Simulation summary

LuTaO₄ (P2/c), Ir_Ta, 1-in-4 replacement; MACE-MPA-0+D3(BJ) (machine-learned potential) (remark: doubtful: this method may have relaxed the cell to another structure than the given one); substitution energy: 8.90 eV